DFT results

crystal	symmetry	case	functional	remark	result
MgO	Fm-3m	Ga on Mg's site next to N on O's site, charge -1, spin 1/2, about C4v symmetry, nucleus: Mg with 1 N at 2.08 Å and 5 O at 2.12 to 2.13 Å, 3.98 Å from the atom with the most spin	PBEsol on HSE06 geometries	this charge is never the stable one	²⁵Mg NQCC -4.80 MHz; N↑ − N↓ in the atom's Voronoi cell 0.012 electrons
GaInO₄Zn	P2/m, No. 10	point defect Re_{Ga}, Ga and Zn ordered in rows, charge +2, spin 1, about Cs symmetry, nucleus: O with 1 Re at 1.81 Å and 2 Zn at 2.08 Å, 1.81 Å from the atom with the most spin	DD-PBE0 on HSE06 geometries	-	¹⁷O A_iso -3.74 MHz; axial component of the ¹⁷O hyperfine tensor, (A∥ − A_iso)/2 -10.6 MHz; nuclear quadrupole coupling constant of ¹⁷O 5.76 MHz; N↑ − N↓ in the atom's Voronoi cell 0.108 electrons
a-GeSe₂	-	one CO2 molecule, at one cell's lowest site, centred 1.73 Å from the nearest atom of the undisturbed glass, closest contact O to Se 3.04 Å	r²SCAN+rVV10	not checked against measurements; a learned potential made the glass; counted from a lower form of the glass	E_sol (vs. free gas, < 0 if bound) -0.44 eV; ΔZPE of dissolution 0.02 eV
TiN(100) (clean surface)	-	Cl atom (bonded to Si) of intact adsorbed SiH3Cl, coverage 0.86 per nm²	r²SCAN ΔSCF on r²SCAN+rVV10 geometries	its lab check passed, but had no case like this; at best metastable, as a reacted form is lower; the hole is probably overscreened in this small cell; a charge-transfer final state, so the main line may lie higher	binding energy of the Cl 2p3/2 photoemission line (zero at the Fermi level, calibrated using one measured line) 199.33 eV
alpha-quartz O₂Si	P3₂21, No. 154	Hf_{Si}–Liᵢ, charge 0, spin 1/2, about C2 symmetry, nucleus: O with 2 Si at 1.62 to 1.63 Å, 3.49 Å from the atom with the most spin, mean of 2 alike	r²SCAN on HSE06 geometries	this charge is never the stable one	nuclear quadrupole coupling constant of ¹⁷O -5.24 MHz; N↑ − N↓ in the atom's Voronoi cell 0.012 electrons
SiTa₂	I4/mcm, No. 140	free-standing 0.72 nm thick (100) film, 7 atomic layers, both faces Si-terminated, 300 K, current along [010]	r²SCAN	not checked against measurements	ballistic conductance per unit width at E − E_F = -0.2 eV 3.63 G₀/nm; ballistic conductance per unit width at E − E_F = -0.1 eV 4.24 G₀/nm; ballistic conductance per unit width at E − E_F = +0.1 eV 4.00 G₀/nm; ballistic conductance per unit width at E − E_F = +0.2 eV 3.70 G₀/nm
Si	-	Zn_{Si}–Fᵢ, net spin 2 μB at charge +1 and 1 μB at charge 0	HISS	the spin is unsure; this method missed its lab check	(+/0) charge transition level above the VBM 0.14 eV; donor ionization energy (+/0) 1.28 eV
gas-phase insertion TiCpCl3 + SiF2 → Ti(SiClF2)CpCl2	-	-	PW6B95-D3(BJ)//ωB97X-D3(BJ)	the same calculation in ωB97M-V missed its lab check on activation energies	ΔH‡ (298 K, singlet path, vs. separated reactants) -8.7 kJ mol⁻¹
bare Cu(111) surface	-	surface Cu atom (bonded to 9 Cu, and to B of the adsorbate; level with the adsorbate-free surface's top heavy atom; one of 2 alike) beside the adsorbed product of the step BCl3 → BCl2* + Cl*, coverage 1.14 per nm²	PBEsol ΔSCF on r²SCAN+rVV10 geometries	its lab check passed, but had no case like this; the product may have lower forms	binding energy of the Cu 2p3/2 photoemission line (zero at the Fermi level, calibrated using one measured line) 932.95 eV; Cu 2p3/2 core-level shift with respect to the substrate line 0.14 eV
water-induced Si–H scission in the Si model cluster Si(SiH₃)₃-H under aqueous conditions	-	1 further explicit water, in pure water, direct path with no adduct	LC-ωPBE-D3(BJ)/SMD//B3LYP-D4	this method missed its lab check	free energy of activation ΔG_act (25 °C, max. rise from reactants or any prior minimum) 181.2 kJ mol⁻¹; log10(k_Eyring/s⁻¹) per bond at 25 °C in pure water -18.9
MoSi₂	I4/mmm, No. 139	palladium diffusion via vacancies, on Si's site, paired with a vacancy of Si, rich limits set by the pure elements or spontaneous vacancies, ignoring other compounds	r²SCAN	this method missed its lab check; may not be converged with the cell's size; an upper bound; diffusion in real samples may be far faster	activation energy for diffusion including vacancy formation in the molybdenum-rich limit 2.60 eV; activation energy for diffusion including vacancy formation in the silicon-rich limit 3.30 eV
Al₂Cu	I4/mcm, No. 140	free-standing 3.11 nm thick (110) film, 29 atomic layers, both faces Al-terminated and cut 1.35 Å above the next Al layer, with 4.9 O atoms/nm² adsorbed in an ordered layer on the top face, 300 K, current along [001], by projection on atomic spheres	r²SCAN	-	layer-resolved ballistic conductance fraction (layer 12 from the top, Al plane) 1.7 %; layer-resolved ballistic conductance fraction (layer 13 from the top, Al plane) 3.3 %; layer-resolved ballistic conductance fraction (layer 14 from the top, Al plane) 1.7 %; layer-resolved ballistic conductance fraction (layer 15 from the top, Cu plane) 7.9 %; layer-resolved ballistic conductance fraction (layer 16 from the top, Al plane) 1.6 %; layer-resolved ballistic conductance fraction (layer 17 from the top, Al plane) 3.3 %